1. clean (100) surface of silicon with p(2×2) ordering of buckled dimers, S atom (in C2H5S; bonded to C, and to Si of the surface) of reacted EtSH (split into C2H5S (on Si) and H (on Si)), coverage 0.85 per nm²: PBEsol ΔSCF on r2SCAN+rVV10 geometries (remark: its lab check passed, but had no case like this; other products may be lower) S 2p3/2 core ionization energy (relative to the vacuum level of the surface with no adsorbate, calibrated using one experimental peak) 167.19 eV
2. Co(CO)₂ on the Co/Si-terminated (110) surface of CoSi₂: rev-vdW-DF2 (remark: some starts fell apart, so it may be short-lived) closest Co(ads)–Si(surf) contact 2.21 Å, shortest bond from adsorbate Co to surface Co 2.47 Å, d_Co–C of the adsorbed species 1.77 Å, d_C–O of the adsorbed species 1.16 Å
3. CO on clean Pt(111), coverage 0.94 per nm², intact: RPA@PBEsol//r2SCAN+rVV10 ΔE_ads (negative means binding) -1.28 eV
4. zinc blende AlN co-doped with 25% Ca and 12.5% V on the cation sites, stress-free, one quasi-random Al30Ca12V6N48 cell: DFT (PBEsol) (remark: the same calculation in HSE06 missed its lab check) calculated E_gap (counting any defect levels) 0.67 eV